Pt3NiAl5 (space group P3m1), Pb_Al (site 4 of 5), 1 out of 20 by LDA (VWN) → DOS near EF (about ±0.4 eV) 0.525 states/eV per atom
ilmenite NiTiO3, Fe_Ti, 1 out of 8 by GAM (remark: not the ground state; doubtful: it includes the strain energy of another functional's geometry) → substitution energy 5.69 eV
Fe3PtN (space group Pm-3m), C substituting for N, 12.5% C by HSEsol → net spin magnetisation per cell 74.51 Bohr magnetons, highest spin magnetic moment among all atomic sites 3.021 Bohr magnetons
TiWCu, (100) film, about 8 Å thick (on the ordered crystal's own axes), with Pt for the outermost Cu by HSE12s → workfunction 4.05 eV
Rb2LiVBr6 (space group P-3m1), neutral v_Rb, 30-atom simulation cell by r2SCAN → mean radial displacement of the defect's first coordination shell (positive outward) 0.030 angstrom, greatest distance moved by any host atom 0.072 angstrom
Sr2AgAl (space group P21/m) by r2SCAN+SOC → DOS near EF (about ±0.2 eV) 0.611 states/eV per atom
AgBi3O4Br2 (space group Amm2) by HSE06 → computed max. energy gap near EF 3.010 eV, computed E_gap (HOMO-LUMO) 3.010 eV
FrTlCl3 (space group Fm-3m), (1 1 0) slab, t_film = 15.6 Å by HISS → computed minimum direct band gap 2.703 eV